First-principles data

HSE predicts that a neutral lanthanum antisite on the silver site (LaAg) in monoclinic Ag1 Ga2 La2 (C2/m, #12) (30-atom supercell) has a DOS within ~0.4 eV of EF of 0.622 states/eV per atom.